Simulation summary

Ag1 Ca7 O16 V8 [C2, no. 5] was studied in HSE06 (remark: the magnetic order is undecided), where its magnetic moment equals 0.0 μB per atom.